Computed values

## CaAg₂ in Imma
RPBE + Boltzmann transport results
remark: the same calculation in r2SCAN missed its lab check
phonon-limited electrical resistivity along a at 295 K: 6.09 μΩ-cm
electrical resistivity due to phonon scattering at 295 K, current along b: 11.4 μΩ-cm
phonon-limited electrical resistivity along c at 295 K: 8.41 μΩ-cm
directionally averaged electron-phonon resistivity at 295 K: 8.10 μΩ-cm